DFT results

With hybrid DFT (HSE06), we obtain for CdSe2Zn(112) surface (space group P-4m2) (outermost layer Se, subsurface CdZn, from the bulk band edges) an ionization energy of 6.2 eV. With DFT (r2SCAN), we obtain for the (001) surface of BaFe2IrO6(O2) (space group P-1) (ending in half a plane of Ba over O) an azimuthally averaged tensile surface stress of 1.0 N/m. Calculations on the (101) surface of Rh2MnSb (space group I4/mmm) (ending in half a plane of Mn over Rh) with DFT (r2SCAN) yield an E_vac − EF of 3.8 eV. Calculations on O incorporated on the F sublattice (O_F) in FMgSbSr (space group P4/nmm) (in the growth limit that most favours this defect) with r2SCAN with HSE06 band edges yield a defect formation energy ΔHD,q (q = 0, EF = EV) of 1.93 eV and a defect formation energy ΔHD,q (q = -1, EF = EV) of 1.96 eV.